Al7BN8 [Cm], bismuth-on-aluminum substitution, alloy with ordered site occupancy, 4b crystallographic site with 4 adjacent nitrogen atoms, 1.88 Å away on average by HSE (remark: the carriers may be the host's own; a charge may not be stable) => lowest stable charge -2 e
ordered Mg0.5Zn0.5Se [P-4m2], copper-on-magnesium substitution, atomically ordered alloy by HSE (remark: this method missed its lab check) => lowest stable charge -1 e
ordered Hf0.5Zr0.5O2 [Cmmm], interstitial manganese by HSE (remark: a lower state may be missing; a charge may not be stable; a further charge may be stable; this method missed its lab check) => lowest stable charge -3 e